Simulation summary

Within r2SCAN+rVV10 shifted to the HSE06 gap, K2DyTmS4 (P2/m) is found to have an index of refraction at 589 nm for light polarized perpendicular to the ab-plane of 2.17, a refractive index at 589 nm for light polarized along b of 2.30 and a refractive index along the a axis at 589 nm of 2.30.
Within r2SCAN shifted to the HSE06 gap, In2Ga4O9 (P-3c1) is found to have a real part of the refractive index at 589 nm with the electric field perpendicular to c of 2.01 and a n_c(589 nm) of 1.98.